A manganese atom occupying a vanadium lattice site (Mn_{V}) in V2AlC in P6_3/mmc, #194 was studied in RPBE on r2SCAN geometries, where its local magnetic moment on Mn equals 2.00 μB.
Interstitial manganese diffusion in Mo2C in Pbcn, #60 (a < c < b) was studied in RPBE on r2SCAN geometries, where its magnetic moment of Mn in the lowest-energy state equals 1.05 μB.
A substitutional manganese atom (Mn_{Mo}) in Mo in Im-3m, #229 (108-atom host supercell) was studied in r²SCAN (remark: the functionals find different magnetic states; this functional magnetizes the host in some of these cells, perhaps spuriously), where its local magnetic moment on Mn equals 3.44 μB.
A manganese atom occupying a titanium lattice site (Mn_{Ti}) in Ti2AlN in P6_3/mmc, #194 was studied in optB86b-vdW on r2SCAN geometries, where its local magnetic moment on Mn equals 2.37 μB.
Within RPBE on r2SCAN geometries, a manganese atom occupying a nitrogen lattice site (Mn_{N}) in Ti2CN in I4_1/amd, #141 (atomically ordered alloy) is found to have a local magnetic moment on Mn of 0 μB.
Within GGA-PBEsol, the Mn solute atom at the (111) surface of Ir in Fm-3m, #225 (substitutional Mn in the topmost Ir layer at the base of a close-packed step (type B, triangular microfacet), Mn–Mn spacing 8.1 Å along the step, unreconstructed vicinal (332) with 12.5 Å terraces) is found to have a local magnetic moment on Mn of 2.8 μB.